Relaxed structures from a DFT study of Re at the coincidence interface of Cu(111) with Ti-terminated TiN(111)

They can include metastable forms and reference structures, such as a clean host or a free molecule. Learned potentials proposed many of the starting structures, and made any amorphous part.

A periodic cell (Cu83N27ReTi36), relaxed in r2SCAN with the first 30 atoms held:
147
Lattice="7.5849 4.3791 0 -7.5849 4.3791 0 0 0 24.2582" pbc="T T T"
N 0.834 1.48 19.421
N -1.695 2.94 19.379
N 3.362 2.94 19.379
N -4.223 4.399 19.422
N 0.834 4.399 19.422
N 5.89 4.399 19.422
N -1.695 5.859 19.421
N 3.362 5.859 19.421
N 0.834 7.319 19.379
Ti -2.522 1.507 20.564
Ti 2.535 1.507 20.564
Ti -0.041 2.94 20.564
Ti 5.016 2.94 20.564
Ti -2.522 4.372 20.564
Ti 2.535 4.372 20.564
Ti 0.006 5.886 20.564
Ti 2.488 7.319 20.564
Ti 0.006 8.751 20.564
Cu -0.501 0.865 22.843
Cu -4.088 2.943 22.843
Cu -1.695 2.94 22.771
Cu 0.969 2.943 22.843
Cu 3.362 2.94 22.771
Cu -5.552 5.01 22.843
Cu -0.495 5.01 22.843
Cu 4.561 5.01 22.843
Cu -3.029 5.244 22.843
Cu 2.027 5.244 22.843
Cu -1.56 7.322 22.843
Cu 0.834 7.319 22.771
Cu 2.123 2.186 0.65
Cu -2.933 2.187 0.651
Cu -0.419 2.239 0.651
Cu -6.777 4.391 0.653
Cu -4.219 4.399 0.656
Cu -1.721 4.39 0.652
Cu 0.837 4.399 0.655
Cu 3.335 4.392 0.651
Cu 5.893 4.399 0.655
Cu -2.946 6.618 0.651
Cu -0.405 6.567 0.651
Cu 2.11 6.618 0.652
Cu -1.683 1.479 2.713
Cu 0.839 1.478 2.707
Cu -5.483 3.672 2.716
Cu -2.957 3.663 2.714
Cu -0.427 3.673 2.714
Cu 2.1 3.663 2.714
Cu 4.629 3.674 2.713
Cu -4.211 5.859 2.712
Cu -1.688 5.857 2.706
Cu 0.844 5.858 2.715
Cu 3.368 5.858 2.707
Cu -0.428 8.043 2.716
Cu -0.421 0.75 4.774
Cu -4.213 2.939 4.776
Cu -1.685 2.94 4.769
Cu 0.841 2.939 4.774
Cu 3.371 2.94 4.772
Cu -5.477 5.132 4.769
Cu -2.948 5.128 4.773
Cu -0.422 5.128 4.774
Cu 2.109 5.128 4.769
Cu 4.637 5.13 4.773
Cu -1.688 7.317 4.77
Cu 0.843 7.319 4.775
Cu -2.943 2.214 6.836
Cu -0.422 2.209 6.835
Cu 2.108 2.218 6.832
Cu -6.736 4.403 6.829
Cu -4.213 4.402 6.838
Cu -1.679 4.396 6.834
Cu 0.851 4.401 6.836
Cu 3.384 4.399 6.833
Cu 5.904 4.394 6.837
Cu -2.95 6.582 6.833
Cu -0.42 6.588 6.829
Cu 2.114 6.586 6.83
Cu -1.698 1.479 8.897
Cu 0.85 1.483 8.884
Cu -5.477 3.65 8.89
Cu 4.65 3.632 8.9
Cu -2.934 3.687 8.898
Cu -0.406 3.652 8.896
Cu 2.141 3.695 8.9
Cu -4.243 5.871 8.898
Cu -1.68 5.858 8.885
Cu 0.836 5.874 8.889
Cu 3.38 5.86 8.886
Cu -0.395 8.053 8.89
Cu -0.438 0.788 10.943
Cu -4.16 2.951 10.95
Cu 4.579 5.013 10.95
Cu -0.426 5.084 10.942
Cu -3.003 5.247 10.949
Cu 0.983 2.94 10.955
Cu -5.533 5.038 10.963
Cu 2.073 5.236 10.967
Cu -1.565 7.308 10.97
Cu 3.378 2.94 11.062
Cu 0.85 7.319 11.065
Re -1.679 2.939 11.179
Ti -2.51 1.529 13.237
Ti -0.065 2.932 13.238
Ti -2.502 4.349 13.236
Ti 2.54 1.51 13.271
Ti 5.013 2.936 13.271
Ti 2.54 4.362 13.27
Ti 0.009 5.887 13.265
Ti 2.487 7.312 13.265
Ti 0.011 8.745 13.265
N -0.848 1.469 14.432
N -3.387 2.938 14.432
N 1.675 2.936 14.422
N -5.901 4.406 14.419
N -0.845 4.403 14.432
N 4.208 4.399 14.42
N 1.683 5.846 14.42
N -3.377 5.854 14.421
N -0.862 7.317 14.421
Ti 0.841 1.48 15.64
Ti -4.222 4.405 15.639
Ti 0.841 4.395 15.639
Ti 5.887 4.394 15.64
Ti -1.698 5.861 15.64
Ti 3.363 5.851 15.64
Ti -1.693 2.938 15.658
Ti 3.364 2.938 15.654
Ti 0.836 7.317 15.651
N -0.009 0.02 16.912
N -2.537 1.477 16.916
N 2.519 1.478 16.917
N -5.063 2.938 16.912
N -0.007 2.938 16.916
N 5.049 2.938 16.917
N -2.537 4.399 16.916
N 2.519 4.399 16.917
N -0.008 5.856 16.912
Ti -0.85 1.475 18.185
Ti -3.386 2.938 18.184
Ti 1.671 2.938 18.185
Ti -5.906 4.403 18.185
Ti -0.849 4.403 18.185
Ti 4.207 4.403 18.186
Ti -3.378 5.853 18.186
Ti 1.678 5.853 18.186
Ti -0.857 7.318 18.185

A periodic cell (Cu83N27ReTi36), relaxed in r2SCAN with the first 30 atoms held:
147
Lattice="7.5849 4.3791 0 -7.5849 4.3791 0 0 0 24.2582" pbc="T T T"
N 0.834 1.48 19.421
N -1.695 2.94 19.379
N 3.362 2.94 19.379
N -4.223 4.399 19.422
N 0.834 4.399 19.422
N 5.89 4.399 19.422
N -1.695 5.859 19.421
N 3.362 5.859 19.421
N 0.834 7.319 19.379
Ti -2.522 1.507 20.564
Ti 2.535 1.507 20.564
Ti -0.041 2.94 20.564
Ti 5.016 2.94 20.564
Ti -2.522 4.372 20.564
Ti 2.535 4.372 20.564
Ti 0.006 5.886 20.564
Ti 2.488 7.319 20.564
Ti 0.006 8.751 20.564
Cu -0.501 0.865 22.843
Cu -4.088 2.943 22.843
Cu -1.695 2.94 22.771
Cu 0.969 2.943 22.843
Cu 3.362 2.94 22.771
Cu -5.552 5.01 22.843
Cu -0.495 5.01 22.843
Cu 4.561 5.01 22.843
Cu -3.029 5.244 22.843
Cu 2.027 5.244 22.843
Cu -1.56 7.322 22.843
Cu 0.834 7.319 22.771
Cu -2.936 2.183 0.65
Cu -0.421 2.236 0.653
Cu 2.12 2.184 0.651
Cu -6.78 4.388 0.652
Cu -4.221 4.397 0.658
Cu -1.724 4.388 0.653
Cu 0.834 4.396 0.656
Cu 3.333 4.388 0.653
Cu 5.89 4.396 0.655
Cu -2.949 6.615 0.652
Cu -0.408 6.565 0.654
Cu 2.106 6.616 0.651
Cu -1.689 1.474 2.716
Cu 0.836 1.472 2.709
Cu -5.488 3.668 2.716
Cu -2.962 3.656 2.717
Cu -0.432 3.668 2.715
Cu 2.095 3.658 2.716
Cu 4.624 3.667 2.716
Cu -4.217 5.853 2.713
Cu -1.693 5.852 2.711
Cu 0.84 5.852 2.714
Cu 3.362 5.852 2.707
Cu -0.435 8.039 2.715
Cu -0.427 0.743 4.776
Cu -4.225 2.93 4.779
Cu -1.691 2.932 4.776
Cu 0.835 2.93 4.773
Cu 3.363 2.93 4.774
Cu -5.482 5.123 4.776
Cu -2.959 5.119 4.772
Cu -0.427 5.121 4.776
Cu 2.1 5.118 4.774
Cu 4.627 5.123 4.772
Cu -1.693 7.31 4.777
Cu 0.833 7.31 4.769
Cu -2.956 2.209 6.832
Cu -0.425 2.198 6.841
Cu 2.098 2.204 6.84
Cu -6.741 4.385 6.83
Cu -4.221 4.388 6.847
Cu -1.688 4.39 6.832
Cu 0.838 4.384 6.845
Cu 3.371 4.387 6.833
Cu 5.897 4.394 6.84
Cu -2.962 6.574 6.831
Cu -0.431 6.579 6.837
Cu 2.093 6.568 6.831
Cu 0.83 1.449 8.895
Cu -1.72 1.486 8.897
Cu -5.474 3.611 8.896
Cu -0.423 3.635 8.906
Cu 4.645 3.636 8.892
Cu -2.932 3.683 8.906
Cu 2.128 3.684 8.907
Cu 0.802 5.85 8.905
Cu -4.25 5.855 8.899
Cu -1.706 5.852 8.886
Cu 3.377 5.855 8.876
Cu -0.408 8.044 8.892
Cu 2.076 5.259 10.947
Cu -0.512 0.805 10.951
Cu -4.087 2.925 10.974
Cu 3.435 2.943 11.046
Cu -5.525 4.979 10.953
Cu -0.527 5.048 10.965
Cu 4.573 5.031 10.96
Cu -3.029 5.221 10.972
Cu -1.578 7.303 10.968
Cu -1.689 2.93 11.08
Re 0.954 2.925 11.095
Cu 0.833 7.303 11.062
Ti 2.506 1.538 13.234
Ti 2.509 4.344 13.241
Ti -2.522 1.498 13.266
Ti -5.082 2.938 13.264
Ti -0.025 2.936 13.296
Ti 5.024 2.936 13.263
Ti -7.564 4.381 13.257
Ti -2.519 4.378 13.27
Ti 0.019 5.878 13.257
N -0.85 1.453 14.433
N -3.385 2.938 14.42
N -5.898 4.412 14.409
N -0.848 4.423 14.432
N 4.211 4.401 14.412
N 1.687 5.846 14.411
N -3.374 5.854 14.413
N -0.856 7.318 14.407
N 1.674 2.939 14.478
Ti -4.223 4.404 15.63
Ti 5.893 4.392 15.639
Ti -1.69 5.864 15.641
Ti 3.362 5.854 15.633
Ti 0.838 7.318 15.639
Ti 0.833 1.465 15.652
Ti -1.698 2.939 15.651
Ti 3.379 2.938 15.654
Ti 0.833 4.412 15.65
N -0.008 0.017 16.916
N -2.536 1.477 16.912
N 2.522 1.479 16.914
N -5.063 2.939 16.91
N -0.009 2.939 16.919
N 5.047 2.939 16.919
N -2.537 4.4 16.913
N 2.522 4.399 16.914
N -0.008 5.862 16.916
Ti -0.85 1.475 18.188
Ti -3.385 2.939 18.183
Ti 1.672 2.939 18.184
Ti -5.905 4.402 18.186
Ti -0.849 4.403 18.188
Ti 4.207 4.404 18.186
Ti -3.378 5.853 18.186
Ti 1.68 5.856 18.186
Ti -0.857 7.318 18.181

A periodic cell (Cu83N27ReTi36), relaxed in r2SCAN with the first 30 atoms held:
147
Lattice="7.5849 4.3791 0 -7.5849 4.3791 0 0 0 24.2582" pbc="T T T"
N 0.834 1.48 19.421
N -1.695 2.94 19.379
N 3.362 2.94 19.379
N -4.223 4.399 19.422
N 0.834 4.399 19.422
N 5.89 4.399 19.422
N -1.695 5.859 19.421
N 3.362 5.859 19.421
N 0.834 7.319 19.379
Ti -2.522 1.507 20.564
Ti 2.535 1.507 20.564
Ti -0.041 2.94 20.564
Ti 5.016 2.94 20.564
Ti -2.522 4.372 20.564
Ti 2.535 4.372 20.564
Ti 0.006 5.886 20.564
Ti 2.488 7.319 20.564
Ti 0.006 8.751 20.564
Cu -0.501 0.865 22.843
Cu -4.088 2.943 22.843
Cu -1.695 2.94 22.771
Cu 0.969 2.943 22.843
Cu 3.362 2.94 22.771
Cu -5.552 5.01 22.843
Cu -0.495 5.01 22.843
Cu 4.561 5.01 22.843
Cu -3.029 5.244 22.843
Cu 2.027 5.244 22.843
Cu -1.56 7.322 22.843
Cu 0.834 7.319 22.771
Cu -2.933 2.187 0.651
Cu -0.42 2.24 0.651
Cu 2.124 2.188 0.65
Cu -6.778 4.39 0.651
Cu -4.221 4.401 0.655
Cu -1.721 4.391 0.653
Cu 0.836 4.397 0.655
Cu 3.335 4.391 0.652
Cu 5.895 4.4 0.655
Cu -2.948 6.618 0.653
Cu -0.406 6.567 0.652
Cu 2.11 6.619 0.651
Cu -1.685 1.482 2.716
Cu 0.839 1.478 2.7
Cu -5.485 3.671 2.715
Cu -2.961 3.666 2.711
Cu -0.429 3.673 2.716
Cu 2.101 3.664 2.716
Cu 4.634 3.676 2.711
Cu -4.212 5.86 2.716
Cu -1.689 5.857 2.712
Cu 0.845 5.855 2.71
Cu 3.368 5.858 2.71
Cu -0.428 8.042 2.717
Cu -0.421 0.751 4.768
Cu -4.218 2.94 4.779
Cu -1.693 2.947 4.77
Cu 0.843 2.94 4.766
Cu 3.38 2.946 4.768
Cu -5.477 5.13 4.765
Cu -2.953 5.132 4.778
Cu -0.42 5.127 4.777
Cu 2.11 5.125 4.778
Cu 4.639 5.134 4.778
Cu -1.682 7.322 4.778
Cu 0.843 7.31 4.769
Cu -2.955 2.22 6.839
Cu -0.431 2.215 6.819
Cu 2.121 2.22 6.818
Cu -6.736 4.385 6.818
Cu -4.212 4.4 6.843
Cu -1.685 4.405 6.837
Cu 0.847 4.399 6.843
Cu 3.387 4.403 6.839
Cu 5.903 4.402 6.845
Cu -2.941 6.59 6.837
Cu -0.42 6.586 6.837
Cu 2.108 6.577 6.838
Cu -1.729 1.49 8.91
Re 0.847 1.48 8.908
Cu -5.459 3.623 8.908
Cu 4.644 3.643 8.91
Cu -2.928 3.687 8.911
Cu -0.429 3.673 8.905
Cu 2.141 3.705 8.909
Cu -4.202 5.868 8.906
Cu -1.682 5.859 8.901
Cu 0.821 5.867 8.909
Cu 3.375 5.859 8.899
Cu -0.416 8.037 8.908
Cu -0.511 0.856 10.992
Cu -4.075 2.923 10.984
Cu 0.985 2.969 10.993
Cu -5.511 4.991 10.988
Cu -0.48 5.032 10.976
Cu 4.561 5.018 10.98
Cu -2.993 5.235 10.978
Cu 2.058 5.255 10.982
Cu -1.566 7.311 10.981
Cu -1.677 2.95 11.069
Cu 3.379 2.929 11.069
Cu 0.834 7.319 11.07
Ti -2.519 1.506 13.27
Ti 2.534 1.511 13.265
Ti -0.041 2.932 13.266
Ti 5.016 2.939 13.26
Ti -2.521 4.365 13.259
Ti 2.537 4.367 13.27
Ti 0.013 5.885 13.259
Ti 2.49 7.316 13.271
Ti 0.014 8.746 13.267
N -0.845 1.465 14.429
N -3.39 2.938 14.423
N 1.665 2.939 14.429
N -5.899 4.407 14.428
N -0.845 4.404 14.418
N 4.213 4.406 14.421
N -3.376 5.849 14.419
N 1.683 5.847 14.422
N -0.858 7.317 14.42
Ti 0.836 1.478 15.644
Ti -1.695 2.939 15.648
Ti 3.365 2.939 15.648
Ti -4.219 4.398 15.64
Ti 0.834 4.4 15.64
Ti 5.891 4.396 15.64
Ti -1.693 5.858 15.638
Ti 3.364 5.857 15.642
Ti 0.836 7.316 15.648
N -0.008 0.018 16.915
N -2.536 1.478 16.915
N 2.521 1.479 16.915
N -5.065 2.939 16.915
N -0.009 2.939 16.915
N 5.049 2.938 16.914
N -2.536 4.398 16.914
N 2.519 4.398 16.915
N -0.009 5.858 16.914
Ti -0.849 1.474 18.186
Ti -3.386 2.939 18.186
Ti 1.671 2.939 18.186
Ti -5.906 4.403 18.186
Ti -0.849 4.404 18.185
Ti 4.207 4.403 18.186
Ti -3.378 5.853 18.185
Ti 1.679 5.853 18.186
Ti -0.857 7.317 18.185

A periodic cell (Cu83N27ReTi36), relaxed in r2SCAN with the first 30 atoms held:
147
Lattice="7.5849 4.3791 0 -7.5849 4.3791 0 0 0 24.2582" pbc="T T T"
N 0.834 1.48 19.421
N -1.695 2.94 19.379
N 3.362 2.94 19.379
N -4.223 4.399 19.422
N 0.834 4.399 19.422
N 5.89 4.399 19.422
N -1.695 5.859 19.421
N 3.362 5.859 19.421
N 0.834 7.319 19.379
Ti -2.522 1.507 20.564
Ti 2.535 1.507 20.564
Ti -0.041 2.94 20.564
Ti 5.016 2.94 20.564
Ti -2.522 4.372 20.564
Ti 2.535 4.372 20.564
Ti 0.006 5.886 20.564
Ti 2.488 7.319 20.564
Ti 0.006 8.751 20.564
Cu -0.501 0.865 22.843
Cu -4.088 2.943 22.843
Cu -1.695 2.94 22.771
Cu 0.969 2.943 22.843
Cu 3.362 2.94 22.771
Cu -5.552 5.01 22.843
Cu -0.495 5.01 22.843
Cu 4.561 5.01 22.843
Cu -3.029 5.244 22.843
Cu 2.027 5.244 22.843
Cu -1.56 7.322 22.843
Cu 0.834 7.319 22.771
Cu -0.44 2.248 0.65
Cu -6.799 4.401 0.649
Cu -1.744 4.401 0.65
Cu -2.968 6.629 0.649
Cu -2.953 2.197 0.651
Cu 2.1 2.197 0.651
Cu -4.24 4.408 0.656
Cu 0.818 4.409 0.655
Cu 3.314 4.401 0.65
Cu 5.873 4.409 0.656
Cu -0.426 6.574 0.651
Cu 2.087 6.628 0.651
Cu -1.723 1.496 2.715
Cu 0.799 1.494 2.707
Cu -5.524 3.692 2.716
Cu -2.998 3.683 2.715
Cu -0.467 3.691 2.706
Cu 2.061 3.683 2.714
Cu 4.589 3.691 2.714
Cu -4.255 5.879 2.709
Cu -1.731 5.876 2.706
Cu 0.806 5.877 2.714
Cu 3.331 5.878 2.702
Cu -0.468 8.058 2.71
Cu -0.478 0.767 4.769
Cu -4.271 2.968 4.776
Cu -1.744 2.966 4.766
Cu 0.783 2.966 4.764
Cu 3.31 2.969 4.774
Cu -5.537 5.159 4.773
Cu -3.015 5.16 4.766
Cu -0.48 5.157 4.763
Cu 2.058 5.159 4.767
Cu 4.581 5.159 4.774
Cu -1.746 7.342 4.775
Cu 0.785 7.34 4.774
Cu -3.029 2.248 6.836
Cu -0.498 2.225 6.817
Cu 2.028 2.251 6.834
Cu -6.81 4.425 6.831
Cu -4.297 4.44 6.841
Cu -1.767 4.439 6.813
Cu 0.782 4.444 6.818
Cu 3.31 4.437 6.834
Cu 5.825 4.425 6.84
Cu -3.035 6.622 6.834
Cu -0.5 6.627 6.835
Cu 2.036 6.625 6.837
Cu -1.815 1.504 8.906
Cu 0.764 1.486 8.895
Cu -5.561 3.682 8.908
Cu -3.045 3.729 8.898
Re -0.501 3.692 8.908
Cu 2.061 3.732 8.904
Cu 4.549 3.687 8.903
Cu -4.334 5.907 8.908
Cu -1.795 5.919 8.895
Cu 0.732 5.93 8.912
Cu 3.273 5.893 8.9
Cu -0.486 8.111 8.901
Cu -0.58 0.888 10.996
Cu -4.183 2.973 10.957
Cu 0.888 2.969 10.968
Cu -5.655 5.053 10.987
Cu -0.651 5.113 11.009
Cu 4.448 5.074 10.985
Cu -3.131 5.261 10.99
Cu 1.926 5.256 10.997
Cu -1.667 7.388 10.95
Cu -1.77 2.973 11.064
Cu 3.293 2.975 11.067
Cu 0.749 7.346 11.072
Ti -2.508 1.495 13.276
Ti 2.548 1.502 13.266
Ti -0.038 2.93 13.253
Ti 5.023 2.925 13.26
Ti -7.566 4.368 13.266
Ti -2.505 4.369 13.263
Ti 2.551 4.369 13.27
Ti 0.029 5.878 13.288
Ti 2.494 7.306 13.258
N -0.836 1.465 14.426
N -3.381 2.933 14.421
N 1.675 2.933 14.421
N -5.892 4.402 14.42
N -0.835 4.402 14.426
N 4.221 4.399 14.425
N -3.364 5.842 14.426
N 1.698 5.844 14.435
N -0.853 7.312 14.421
Ti 0.842 1.474 15.64
Ti -1.684 2.938 15.648
Ti 3.374 2.936 15.649
Ti -4.216 4.395 15.639
Ti 0.842 4.392 15.643
Ti 5.898 4.392 15.643
Ti -1.686 5.853 15.644
Ti 3.372 5.853 15.646
Ti 0.843 7.317 15.652
N -0.004 0.017 16.916
N -2.531 1.477 16.916
N 2.524 1.477 16.914
N -5.06 2.937 16.915
N -0.004 2.936 16.915
N 5.052 2.936 16.916
N -2.533 4.395 16.915
N 2.525 4.395 16.916
N -0.003 5.856 16.916
Ti -0.847 1.474 18.185
Ti -3.383 2.938 18.185
Ti 1.674 2.938 18.185
Ti -5.904 4.402 18.186
Ti -0.848 4.402 18.186
Ti 4.209 4.401 18.187
Ti -3.376 5.853 18.186
Ti 1.681 5.853 18.187
Ti -0.855 7.317 18.186

A periodic cell (Cu84N27ReTi36), relaxed in r2SCAN with the first 30 atoms held:
148
Lattice="7.5849 4.3791 0 -7.5849 4.3791 0 0 0 24.2582" pbc="T T T"
N 0.834 1.48 19.421
N -1.695 2.94 19.379
N 3.362 2.94 19.379
N -4.223 4.399 19.422
N 0.834 4.399 19.422
N 5.89 4.399 19.422
N -1.695 5.859 19.421
N 3.362 5.859 19.421
N 0.834 7.319 19.379
Ti -2.522 1.507 20.564
Ti 2.535 1.507 20.564
Ti -0.041 2.94 20.564
Ti 5.016 2.94 20.564
Ti -2.522 4.372 20.564
Ti 2.535 4.372 20.564
Ti 0.006 5.886 20.564
Ti 2.488 7.319 20.564
Ti 0.006 8.751 20.564
Cu -0.501 0.865 22.843
Cu -4.088 2.943 22.843
Cu -1.695 2.94 22.771
Cu 0.969 2.943 22.843
Cu 3.362 2.94 22.771
Cu -5.552 5.01 22.843
Cu -0.495 5.01 22.843
Cu 4.561 5.01 22.843
Cu -3.029 5.244 22.843
Cu 2.027 5.244 22.843
Cu -1.56 7.322 22.843
Cu 0.834 7.319 22.771
Cu -2.934 2.177 0.635
Cu -0.418 2.234 0.636
Cu 2.123 2.175 0.634
Cu -6.78 4.38 0.635
Cu -4.221 4.388 0.641
Cu -1.725 4.382 0.637
Cu 0.836 4.391 0.638
Cu 3.334 4.382 0.635
Cu 5.893 4.391 0.64
Cu -2.947 6.61 0.637
Cu -0.406 6.557 0.637
Cu 2.108 6.61 0.637
Cu -1.683 1.467 2.684
Cu 0.837 1.459 2.677
Cu -2.959 3.646 2.689
Cu 2.098 3.646 2.68
Cu -5.488 3.653 2.688
Cu -0.43 3.662 2.685
Cu 4.629 3.656 2.683
Cu -4.213 5.837 2.683
Cu -1.692 5.842 2.684
Cu 0.84 5.841 2.686
Cu 3.366 5.841 2.678
Cu -0.432 8.028 2.688
Cu -0.424 0.728 4.736
Cu -4.218 2.913 4.734
Cu -1.683 2.923 4.733
Cu 0.837 2.914 4.719
Cu 3.368 2.907 4.716
Cu -5.482 5.096 4.728
Cu -2.952 5.1 4.738
Cu -0.429 5.109 4.743
Cu 2.101 5.105 4.725
Cu 4.638 5.105 4.723
Cu -1.689 7.295 4.737
Cu 0.831 7.293 4.733
Cu 3.379 4.354 6.74
Cu -2.933 2.19 6.761
Cu -0.409 2.184 6.786
Cu 2.099 2.167 6.752
Cu -6.742 4.366 6.788
Cu -4.215 4.374 6.793
Cu -1.685 4.367 6.81
Cu 0.831 4.361 6.77
Cu 5.918 4.368 6.787
Cu -2.948 6.556 6.778
Cu -0.426 6.561 6.806
Cu 2.093 6.562 6.77
Cu 3.385 5.801 8.716
Cu -1.661 1.458 8.811
Cu -5.477 3.629 8.836
Cu 2.1 3.605 8.757
Cu 4.697 3.655 8.806
Cu 0.827 5.749 8.824
Cu -4.245 5.901 8.829
Cu 0.841 1.427 8.862
Cu -0.455 3.585 8.881
Cu -2.999 3.66 8.854
Cu -1.712 5.82 8.856
Cu -0.359 7.994 8.879
Cu -4.435 2.662 10.822
Cu 2.342 4.864 10.766
Cu 4.7 5.303 10.812
Cu 1.726 2.476 10.989
Cu 3.988 3.063 11.024
Cu -6.297 4.468 11.04
Cu -0.488 1.622 11.054
Cu -2.059 3.283 11.061
Cu 6.387 3.727 11.135
Cu 0.136 4.25 11.126
Cu 0.739 6.637 11.065
Re -3.908 4.997 11.169
Cu -1.599 5.821 11.232
Ti -2.507 1.483 13.243
Ti -5.07 2.983 13.243
Ti 2.511 4.385 13.233
Ti -0.015 0.014 13.305
Ti -0.012 2.939 13.302
Ti -2.56 4.429 13.295
Ti -5.04 5.847 13.261
Ti -0.013 5.853 13.329
Ti -2.535 7.294 13.314
N -0.855 1.479 14.443
N -3.388 2.934 14.417
N 1.675 2.956 14.433
N -5.907 4.398 14.447
N 4.203 4.404 14.404
N 1.691 5.859 14.412
N -0.84 4.398 14.464
N -3.383 5.86 14.492
N -0.848 7.315 14.461
Ti 0.837 1.485 15.65
Ti 3.363 5.854 15.629
Ti -1.696 2.938 15.655
Ti 3.353 2.955 15.659
Ti -4.229 4.393 15.664
Ti 0.847 4.403 15.657
Ti 5.889 4.402 15.654
Ti -1.684 5.858 15.683
Ti 0.84 7.315 15.666
N -0.008 0.021 16.921
N -2.54 1.482 16.917
N 2.519 1.483 16.924
N -5.063 2.935 16.922
N -0.01 2.942 16.922
N 5.044 2.942 16.927
N -2.538 4.395 16.93
N 2.524 4.404 16.922
N -0.004 5.861 16.932
Ti -0.85 1.476 18.189
Ti -3.386 2.938 18.19
Ti 1.672 2.939 18.19
Ti -5.907 4.404 18.19
Ti -0.849 4.403 18.194
Ti 4.206 4.405 18.188
Ti -3.379 5.855 18.192
Ti 1.681 5.854 18.188
Ti -0.856 7.32 18.196

A periodic cell (Cu84N27ReTi36), relaxed in r2SCAN with the first 30 atoms held:
148
Lattice="7.5849 4.3791 0 -7.5849 4.3791 0 0 0 24.2582" pbc="T T T"
N 0.834 1.48 19.421
N -1.695 2.94 19.379
N 3.362 2.94 19.379
N -4.223 4.399 19.422
N 0.834 4.399 19.422
N 5.89 4.399 19.422
N -1.695 5.859 19.421
N 3.362 5.859 19.421
N 0.834 7.319 19.379
Ti -2.522 1.507 20.564
Ti 2.535 1.507 20.564
Ti -0.041 2.94 20.564
Ti 5.016 2.94 20.564
Ti -2.522 4.372 20.564
Ti 2.535 4.372 20.564
Ti 0.006 5.886 20.564
Ti 2.488 7.319 20.564
Ti 0.006 8.751 20.564
Cu -0.501 0.865 22.843
Cu -4.088 2.943 22.843
Cu -1.695 2.94 22.771
Cu 0.969 2.943 22.843
Cu 3.362 2.94 22.771
Cu -5.552 5.01 22.843
Cu -0.495 5.01 22.843
Cu 4.561 5.01 22.843
Cu -3.029 5.244 22.843
Cu 2.027 5.244 22.843
Cu -1.56 7.322 22.843
Cu 0.834 7.319 22.771
Cu -2.938 2.194 0.637
Cu -0.426 2.247 0.633
Cu 2.116 2.192 0.635
Cu -6.787 4.396 0.638
Cu -4.228 4.407 0.637
Cu -1.729 4.398 0.635
Cu 0.831 4.407 0.641
Cu 3.327 4.398 0.634
Cu 5.887 4.405 0.64
Cu -2.954 6.628 0.636
Cu -0.411 6.572 0.636
Cu 2.103 6.626 0.635
Cu -1.695 1.491 2.688
Cu 0.824 1.488 2.677
Cu -5.497 3.684 2.686
Cu -2.972 3.682 2.683
Cu -0.44 3.687 2.679
Cu 2.088 3.677 2.683
Cu 4.616 3.69 2.688
Cu -4.228 5.872 2.684
Cu -1.704 5.873 2.679
Cu 0.832 5.873 2.688
Cu 3.358 5.871 2.677
Cu -0.443 8.053 2.69
Cu -0.44 0.758 4.738
Cu -4.229 2.959 4.732
Cu -1.709 2.962 4.717
Cu 0.824 2.954 4.718
Cu 3.353 2.959 4.727
Cu -5.5 5.141 4.729
Cu -0.445 5.149 4.724
Cu -2.978 5.154 4.733
Cu 2.096 5.15 4.726
Cu 4.621 5.152 4.741
Cu -1.712 7.338 4.741
Cu 0.825 7.336 4.736
Cu -0.458 2.236 6.745
Cu 0.827 4.427 6.75
Cu -2.969 2.246 6.789
Cu 2.091 2.222 6.759
Cu -6.754 4.419 6.798
Cu -4.243 4.425 6.802
Cu -1.734 4.434 6.758
Cu 3.368 4.414 6.775
Cu 5.88 4.419 6.813
Cu -2.983 6.613 6.8
Cu -0.442 6.624 6.775
Cu 2.105 6.625 6.778
Cu -0.502 3.739 8.735
Cu -1.763 1.524 8.841
Cu 0.771 1.572 8.772
Cu 2.096 3.656 8.764
Cu 3.354 5.831 8.811
Cu -1.68 5.904 8.806
Cu 0.862 5.906 8.771
Cu 4.64 3.633 8.884
Cu -5.485 3.715 8.912
Cu -3.009 3.699 8.871
Cu -4.238 5.857 8.889
Cu -0.384 8.128 8.869
Cu 0.566 3.113 10.764
Cu 2.125 4.9 10.825
Cu -0.284 5.335 10.802
Cu 2.866 2.588 11.03
Cu -1.809 3.596 11.009
Cu 1.406 7.067 11.029
Re 1.097 0.726 11.148
Cu -1.232 1.351 11.147
Cu -3.698 2.143 11.089
Cu -4.182 4.392 11.067
Cu -2.554 6.033 11.078
Cu 4.484 4.26 11.189
Cu -0.899 7.689 11.153
Ti -0.007 2.897 13.231
Ti -0.009 5.873 13.247
Ti 0.022 0.03 13.293
Ti -2.547 1.485 13.325
Ti 5.047 2.93 13.329
Ti -5.056 2.96 13.295
Ti -2.546 4.403 13.289
Ti 2.554 4.398 13.257
Ti -5.08 5.814 13.262
N 1.676 2.935 14.405
N -0.842 4.395 14.402
N 1.68 5.856 14.409
N -0.848 1.485 14.455
N -3.376 2.948 14.454
N -5.9 4.394 14.49
N 4.204 4.396 14.459
N -3.371 5.848 14.455
N -0.85 7.297 14.451
Ti 0.837 4.399 15.625
Ti 0.834 1.489 15.66
Ti -1.687 2.946 15.658
Ti 3.359 2.935 15.654
Ti -4.208 4.398 15.675
Ti 5.895 4.393 15.662
Ti -1.684 5.848 15.657
Ti 3.36 5.856 15.658
Ti 0.829 7.298 15.664
N -0.006 0.017 16.926
N -2.534 1.48 16.924
N 2.521 1.481 16.928
N -5.067 2.937 16.928
N -0.005 2.943 16.92
N 5.048 2.934 16.924
N -2.533 4.395 16.931
N 2.516 4.395 16.916
N -0.004 5.851 16.922
Ti -0.849 1.475 18.192
Ti -3.384 2.937 18.194
Ti 1.671 2.94 18.189
Ti -5.906 4.402 18.191
Ti -0.847 4.402 18.186
Ti 4.207 4.402 18.19
Ti -3.377 5.854 18.194
Ti 1.679 5.851 18.19
Ti -0.856 7.316 18.192
